Computed values

Crystal & Symmetry & Case & Method & d(Rh–O) for the 6 closest O atoms [angstrom] & Stretching force constant between rhodium and each of its 6 nearest oxygen atoms [eV/Å²] \\
\hline
MgO (magnesium oxide) & Fm$\bar{3}$m & Rh on the Mg site, defect charge of +1 & DFT (r2SCAN) & 2.08 & 8.5 \\